First-principles data

crystal & space group & system & theory & remark & result \\
\hline
SiC & #186 & Tl_Si at a single Shockley stacking fault (1SSF) of type (4,2) on (0001), polytype 6H, Zhdanov numbers along the outward normal of the Si face, net charge -1 & PBEsol on r2SCAN geometries & not checked against measurements & dopant segregation energy at the site closest to the fault plane, taken from the side of the polar fault with the lower dopant energy, negative values meaning segregation is favored 0.012 eV; minimum segregation energy over sites near the planar fault, for the side of the polar fault on which the defect has the lower energy, negative if bound to the fault -0.044 eV \\
Ru & Fm-3m & Ti on Ru's site at the intrinsic stacking fault on (111) & RPBE on rescaled r2SCAN geometries (VASP) & not checked against measurements & E$_{seg}$ at the site nearest the fault plane, negative for binding 0.140 eV; E$_{seg}$ at the most stable site near the fault, negative for binding -0.062 eV \\
GaN & #186 & Ge replacing N at the I$_{1}$ fault, (0001) plane,, defect charge of -1 & HSE06 on r2SCAN geometries & not checked against measurements & dopant segregation energy at the site closest to the fault plane, taken from the side of the polar fault with the lower dopant energy, negative values meaning segregation is favored -0.070 eV \\